Calculations on a N–As defect pair (N<sub>i</sub>–As<sub>Si</sub>) in elemental silicon (defect charge of 0) with r2SCAN meta-GGA (remark: such values missed their lab check; one k-point can split like atoms by about 0.3 eV; the frozen core may make Si's shifts 10 to 20% too large) yield an initial-state Si 2p binding-energy shift from the perfect crystal (one atom 0.9 Å from the defect's centre) of 0.33 eV, an initial-state Si 2p binding-energy shift from the perfect crystal (one atom 1.8 Å from the defect's centre) of -0.25 eV, an initial-state Si 2p binding-energy shift from the perfect crystal (mean over 2 atoms 2.9 Å from the defect's centre) of -0.08 eV, an initial-state Si 2p binding-energy shift from the perfect crystal (mean over 2 atoms 3.4 Å from the defect's centre) of -0.20 eV, an initial-state Si 2p binding-energy shift from the perfect crystal (mean over 2 atoms 3.5 Å from the defect's centre) of 0.41 eV and an initial-state Si 2p binding-energy shift from the perfect crystal (one atom 3.9 Å from the defect's centre) of 0.01 eV.